Task: estimate the PBEsol result for Zr3HfO8 [P-43m] (remark: without LO-TO splitting).
Answer: highest-frequency Γ mode without LO–TO splitting 720 cm-1

Task: estimate the PBE result for a two-dimensional (2D) nanosheet of Nb3SnS8.
Answer: electronic DOS in a window of about ±0.2 eV centered on the Fermi energy 0.480 states/eV per atom

Q: What does PBEsol give for HfNbTi2O8 [Cmm2] (-2% uniaxial strain parallel to [100])?
A: The largest O–ligand distance in the first coordination shell is 2.066 angstrom and the mean lateral strain ε_lat is 0.342 %.

Q: What does PBE give for ordered ZnS0.5Se0.5 [P3m1] ((0001) plane strained biaxially by +0.5%)?
A: The relative change in the (0001) interplanar spacing is -0.281 %.

Q: What does PBEsol give for YScAlN3 [I4mm] (remark: doubtful: the gap is so narrow that the bands may be inverted)?
A: The CBM effective mass is 0.18 m_e.

Task: estimate the WC result for MoVN2 [P4/mmm] (remark: doubtful).
Answer: net magnetization 0.10 μB/atom

Task: estimate the GFN1-xTB (tight binding) result for In3Ga2BN6 [P3m1] (remark: without LO-TO splitting).
Answer: highest-frequency Γ mode without LO–TO splitting 972 cm-1

Task: estimate the PBEsol result for spinel cobalt(II,III) sulfide.
Answer: electronic DOS in a window of about ±0.4 eV centered on the Fermi energy 0.596 states/eV per atom

Task: estimate the PBEsol result for Eu2AgCuSb2 [P-6m2] (remark: doubtful).
Answer: electronic DOS in a window of about ±0.2 eV centered on the Fermi energy 0.797 states/eV per atom and electron spin polarization in an energy window around EF 89.95 %

Q: What does SevenNet-0 (machine-learned potential) give for LiMg2Cd3O8 [R3m]?
A: The incompressibility is 80 GPa.

Task: estimate the PET-OMat-S (machine-learned potential) result for In2AlSb3 [I-4m2] ((001) plane strained biaxially by +1%).
Answer: ΔE vs. the undeformed cell 1.118 meV atom⁻¹ and average of the two in-plane principal stresses (tension taken as positive) 0.522 GPa

Q: What does PET-OMat-S (machine-learned potential) give for ordered Ta0.2Nb0.8N [P-6m2] (-1% uniaxial strain parallel to [11-20])?
A: The V/N is 11.0 Å^3/atom.

Q: What does PBEsol give for Ba2NF [P-3m1]?
A: The hole effective mass mh* harmonically averaged over directions is 1.949 m_e.

Task: estimate the PBE0 result for Ca4GeBr4 [P-43m].
Answer: computed VBM–CBM gap 1.62 eV

Q: What does r²SCAN give for KLaZr2O6 [I-42m] (+2.4% biaxial strain in the (001) plane)?
A: The relative change in the (001) interplanar spacing is -1.421 %.

Task: estimate the PET-OMat-S (machine-learned potential) result for AgCuPdSn [F-43m].
Answer: lowest Γ-point phonon frequency excluding acoustic modes (imaginary reported as negative) 102.2 cm-1